Simulation summary

Compound	Symmetry	System	Method	Remark	Result	experimental value
zinc-blende GaAs	F-43m	-	r2SCAN	-	orientationally averaged effective hole mass (harmonic average) 0.117 m0	hole mass 0.5 m_e (averaged)
(11-20)-oriented CaNPZr surface	R3m, no. 160	7.1 Å thin film	BLYP	-	conduction band minimum below the vacuum level 2.30 eV	-
NbSi3V4	I4/mcm, no. 140	-	PBEsol	-	volume 13.4 Å³ per atom	-
ordered YTa0.5Nb0.5O4	C2, no. 5	neutral V(Y) (site 2 of 2), 24-atom supercell, referenced to the pure elements	WC	doubtful: it includes the strain energy of another functional's geometry	E_form 15.19 eV	-